According to r2SCAN meta-GGA, a Ga atom (bonded to 4 O; 3.77 Å from the defect) at an O vacancy (charge 0; the missing O was bonded to 1 Ga and 2 Zn; nearest metals Ga at 1.5 Å, Zn at 1.6 Å, Zn at 1.7 Å, Zn at 3.5 Å and Zn at 3.6 Å) in amorphous gallium zinc oxide with an atomic Ga:Zn ratio of 1:1 (remark: not checked against measurements; a learned potential made the glass; with the core hole its sign may differ) has an initial-state Ga 1s binding-energy shift (relative to its element's mean in the defect-free film) of 0.21 eV and an initial-state Ga 1s binding-energy shift (relative to the same atom without the defect) of 0.01 eV.